## aluminum-doped tetragonal HfO2 (space group P42/nmc) with Al on 6.25% of its cation sites and compensating vacancies on 1.56% of its O sites, clamped to the polar phase's (111) plane at 0% biaxial strain, in its own lowest orientation, one quasi-random Hf30Al2O63 cell
r2SCAN+rVV10 results
remark: not checked against measurements; the tetragonal cell is distorted, and is tetragonal only on average
direction-averaged optical permittivity: 4.62

## monoclinic (P21/c) Hf0.5Zr0.5O2 with Gd on 12.5% of the cation sites and Ta on 12.5% of the cation sites, stress-free, one quasi-random Hf12Zr12Gd4Ta4O64 cell
DFT-LDA results
remark: not checked against measurements
direction-averaged optical permittivity: 5.21

## tetragonal polymorph of ZrO2 (P42/nmc) with 12.5% of its cation sites taken by In and 12.5% by Ta, stress-free, one quasi-random Zr24In4Ta4O64 cell
r2SCAN+rVV10 results
remark: not checked against measurements
direction-averaged optical permittivity: 5.04

## beryllium-doped tetragonal HfO2 (space group P42/nmc) with Be on 6.25% of its cation sites and compensating vacancies on 3.12% of its O sites, stress-free, one quasi-random Hf30Be2O62 cell
r2SCAN meta-GGA results
remark: not checked against measurements; the tetragonal cell is distorted, and is tetragonal only on average
direction-averaged optical permittivity: 4.57

## Pca2₁ Hf0.5Zr0.5O2 with Al on 3.12% and Ta on 3.12% of the cation sites, stress-free, one quasi-random Hf15Zr15AlTaO64 cell
DFT (PBEsol) results
remark: not checked against measurements
direction-averaged optical permittivity: 5.32

## tetragonal (P42/nmc) ZrO2 with Ce on 12.5% of the cation sites, clamped to the polar phase's (111) plane at -2% biaxial strain, in its own lowest orientation, one quasi-random Zr28Ce4O64 cell
r2SCAN meta-GGA results
remark: not checked against measurements
direction-averaged optical permittivity: 5.30

## tetragonal (P42/nmc) Hf0.5Zr0.5O2, clamped to the polar phase's (001) plane at -1% biaxial strain, in its own lowest orientation, one quasi-random Hf16Zr16O64 cell
r2SCAN+rVV10 results
remark: not checked against measurements
direction-averaged optical permittivity: 4.94

## monoclinic (P21/c) ZrO2 with Ge on 25% of the cation sites, stress-free, one quasi-random Zr24Ge8O64 cell
DFT-LDA results
remark: not checked against measurements; the monoclinic phase is strongly distorted
direction-averaged optical permittivity: 5.17

## P42/nmc Sr:HfO2 (6.25% Sr on the cation sublattice, 3.12% compensating V_O on the O sublattice, dopants filling adjacent (010) cation planes in sequence, indexed in the polar-phase cell), stress-free, Hf30Sr2O62 cell
HSE06 hybrid DFT results
remark: not checked against measurements; the tetragonal cell is distorted, and is tetragonal only on average
direction-averaged optical permittivity: 4.35

## monoclinic (P21/c) ZrO2 with Bi on 6.25% of the cation sites and compensating vacancies on 1.56% of the O sites, stress-free, one quasi-random Zr30Bi2O63 cell
DFT (PBEsol) results
remark: not checked against measurements
direction-averaged optical permittivity: 5.43

## monoclinic (P21/c) HfO2 with N on 3.12% of the anion sites and compensating vacancies on 1.56% of the O sites, stress-free, Hf32O61N2 cell
r2SCAN meta-GGA results
remark: not checked against measurements
direction-averaged optical permittivity: 4.62

## m-Hf0.5Zr0.5O2 (space group P21/c) with substitutional Y at 6.25% and Ge at 3.12% of cation sites plus charge-compensating vacancies at 1.56% of O sites, stress-free, one quasi-random Zr15Hf14Y2GeO63 cell
DFT-LDA results
remark: not checked against measurements
direction-averaged optical permittivity: 5.03

## tetragonal polymorph of ZrO2 (P42/nmc) with 6.25% of its cation sites taken by Lu and 6.25% by Ta, stress-free, one quasi-random Zr28Lu2Ta2O64 cell
DFT-LDA results
remark: not checked against measurements
direction-averaged optical permittivity: 5.57

## tetragonal polymorph of HfO2 (P42/nmc) with 12.5% of its cation sites taken by Gd and 12.5% by Nb, stress-free, one quasi-random Hf24Gd4Nb4O64 cell
DFT (PBEsol) results
remark: not checked against measurements; the tetragonal cell is distorted, and is tetragonal only on average
direction-averaged optical permittivity: 5.28

## Pca2₁ Hf0.5Zr0.5O2 with 12.5% La on cation sites, compensated by vacancies on 3.12% of O sites, (111) film at +2% biaxial strain, one quasi-random Hf14Zr14La4O62 cell
r2SCAN+rVV10 results
remark: not checked against measurements; the polar phase is strongly distorted
direction-averaged optical permittivity: 4.79

## tetragonal (P42/nmc) ZrO2 with Ba on 3.12% of the cation sites and compensating vacancies on 1.56% of the O sites, clamped to the polar phase's (001) plane at +1% biaxial strain, in its own lowest orientation, one quasi-random Zr31BaO63 cell
r2SCAN meta-GGA results
remark: not checked against measurements; the tetragonal cell is distorted, and is tetragonal only on average
direction-averaged optical permittivity: 4.92